Simulation summary

Compound & Symmetry & Case & Theory & Remark & Result \\
\hline
monoclinic HfO2 & P21/c & Mo on Hf's site, charge 0, spin 1, about C1 symmetry, nucleus: O with 1 Mo at 2.13 Å and 3 Hf at 2.14 to 2.25 Å, 2.13 Å from the atom with the most spin & r2SCAN on HSE06 geometries & in a test radical the isotropic part was over 25% off the all-electron value & isotropic ¹⁷O hyperfine constant A$_{iso}$ -2.75 MHz; ¹⁷O dipolar hyperfine coupling T (A∥ = a$_{iso}$ + 2T) -2.39 MHz \\
α-quartz SiO2 & P3221 & C on O's site next to C on Si's site, charge +1, spin 1/2, about C1 symmetry, nucleus: O with 1 C at 1.33 Å and 1 Si at 1.67 Å, 1.33 Å from the atom with the most spin & HSE06 & - & isotropic ¹⁷O hyperfine constant A$_{iso}$ -19.0 MHz; ¹⁷O dipolar hyperfine coupling T (A∥ = a$_{iso}$ + 2T) -30.2 MHz; electric quadrupole interaction constant eQV_zz/h of O-17 -9.53 MHz; asymmetry parameter η 0.35; atomic spin population (Voronoi partitioning) 0.160 electrons; spin-up minus spin-down s occupation in the atom's PAW sphere 0.003 electrons \\
IGZO & P2/m & defect pair of W incorporated on the In sublattice and a missing Ga atom, Ga and Zn ordered in rows, charge +1, spin 1/2, on the In site with 6 O at a mean 2.19 Å, about C1 symmetry, nucleus: O with 2 Ga at 1.88 to 1.91 Å and 1 Zn at 2.00 Å, 2.59 Å from the atom with the most spin & DD-PBE0 on HSE06 geometries & not fully relaxed & isotropic ¹⁷O hyperfine constant A$_{iso}$ -7.11 MHz; ¹⁷O dipolar hyperfine coupling T (A∥ = a$_{iso}$ + 2T) -6.80 MHz; electric quadrupole interaction constant eQV_zz/h of O-17 4.98 MHz; atomic spin population (Voronoi partitioning) 0.035 electrons \\
α-alumina & - & As incorporated on the O sublattice, charge 0, spin 1/2, about C2 symmetry, nucleus: O with 4 Al at 1.88 to 1.98 Å, 2.77 Å from the atom with the most spin, mean of 2 alike & DD-PBE0 on HSE06 geometries & - & isotropic ¹⁷O hyperfine constant A$_{iso}$ -53.6 MHz; ¹⁷O dipolar hyperfine coupling T (A∥ = a$_{iso}$ + 2T) -9.10 MHz; electric quadrupole interaction constant eQV_zz/h of O-17 2.04 MHz; atomic spin population (Voronoi partitioning) 0.069 electrons \\
tetragonal germanium dioxide & - & defect pair of F incorporated on the O sublattice and a missing Ge atom, charge -2, spin 1/2, about Cs symmetry, nucleus: O with 2 Ge at 1.91 Å, with the most spin & DD-PBE0 on HSE06 geometries & - & isotropic ¹⁷O hyperfine constant A$_{iso}$ -50.9 MHz; ¹⁷O dipolar hyperfine coupling T (A∥ = a$_{iso}$ + 2T) -133 MHz; electric quadrupole interaction constant eQV_zz/h of O-17 -13.5 MHz; atomic spin population (Voronoi partitioning) 0.893 electrons \\
monoclinic zirconia & - & Ti incorporated on the Zr sublattice, charge +1, spin 1/2, about C1 symmetry, nucleus: O with 3 Zr at 2.16 to 2.24 Å and 1 Ti at 2.29 Å, 2.85 Å from the atom with the most spin & DD-PBE0 on HSE06 geometries & a lower, rearranged state exists & isotropic ¹⁷O hyperfine constant A$_{iso}$ -3.33 MHz; ¹⁷O dipolar hyperfine coupling T (A∥ = a$_{iso}$ + 2T) -3.38 MHz; electric quadrupole interaction constant eQV_zz/h of O-17 -1.61 MHz; atomic spin population (Voronoi partitioning) 0.018 electrons \\
β-gallium oxide & - & N incorporated on the O sublattice, charge +2, spin 1/2, on the O site with 3 Ga at a mean 1.91 Å, about C1 symmetry, nucleus: O with 3 Ga at 1.83 to 1.95 Å, 2.65 Å from the atom with the most spin & HSE06 & - & isotropic ¹⁷O hyperfine constant A$_{iso}$ -5.61 MHz; ¹⁷O dipolar hyperfine coupling T (A∥ = a$_{iso}$ + 2T) -3.91 MHz; electric quadrupole interaction constant eQV_zz/h of O-17 5.02 MHz; asymmetry parameter η 0.63; atomic spin population (Voronoi partitioning) 0.021 electrons; spin-up minus spin-down s occupation in the atom's PAW sphere 0.001 electrons \\
zinc oxide & - & defect pair of N incorporated on the O sublattice and a missing O atom, charge +2, spin 1/2, about Cs symmetry, nucleus: O with 4 Zn at 1.89 to 2.00 Å, 3.2 Å from the atom with the most spin, mean of 2 alike & DD-PBE0 on HSE06 geometries & - & isotropic ¹⁷O hyperfine constant A$_{iso}$ -1.10 MHz; ¹⁷O dipolar hyperfine coupling T (A∥ = a$_{iso}$ + 2T) -1.65 MHz; electric quadrupole interaction constant eQV_zz/h of O-17 -1.12 MHz; atomic spin population (Voronoi partitioning) 0.007 electrons \\
ordered Hf$_{0.5}$Zr$_{0.5}$O$_2$ & Pc & F incorporated on the O sublattice, polar orthorhombic phase, Hf and Zr in alternate (001) planes, charge 0, spin 1/2, on the O site with 1 Hf and 2 Zr at a mean 2.11 Å, about C1 symmetry, nucleus: O with 2 Zr at 2.01 to 2.21 Å and 1 Hf at 2.09 Å, 2.21 Å from the atom with the most spin & PBEsol on HSE06 geometries & - & isotropic ¹⁷O hyperfine constant A$_{iso}$ -2.94 MHz; ¹⁷O dipolar hyperfine coupling T (A∥ = a$_{iso}$ + 2T) -3.00 MHz; electric quadrupole interaction constant eQV_zz/h of O-17 1.30 MHz; atomic spin population (Voronoi partitioning) 0.049 electrons \\